Computed values

## C<sub>9</sub>H<sub>19</sub>B<sub>10</sub>N (P-1)
r2SCAN+rVV10 results
electric field gradient (EFG) V<sub>zz</sub> at nitrogen nuclei: -9.59 ×10²¹ V/m²
EFG asymmetry (N): 0.26
modulus of the nitrogen nuclear quadrupole coupling e²Qq/h: 4.74 MHz
highest N NQR frequency: 3.87 MHz

## TiMn<sub>3</sub>O<sub>6</sub> (P1)
HSE06 hybrid DFT results
theoretical smallest valence-to-conduction band separation at the same k-point: 1.58 eV